{"compound": "Hf2CSn MAX phase", "system": "aluminum-for-tin substitution, sublattice concentration 1/8", "method": "DFT (r2SCAN)", "a-axis lattice constant [Å]": 3.318, "length of lattice vector c [Å]": 14.39, "mean distance between the dopant and its 12 nearest neighbours [Å]": 3.175, "ΔV_atom/V_atom [%]": -0.704}
{"compound": "Sc3InN4", "space_group": "No. 221", "method": "PET-OMat-S (machine-learned potential)", "largest normal-mode wavenumber at the simulation cell's Brillouin-zone center [cm-1]": 515.1, "ScN–InN mixing energy (Fm-3m endmembers as reference) [meV per atom]": 52.32}
{"compound": "B33 HfNi", "space_group": "No. 63", "system": "(001) surface, 4.1 Å thin film", "method": "SevenNet-0 (machine-learned potential)", "surface energy [J/m^2]": 1.9}
{"compound": "scheelite LaNbO4", "system": "(001) surface, 5.8 Å thin film", "method": "DFT (PBEsol)", "IP [eV]": 6.8}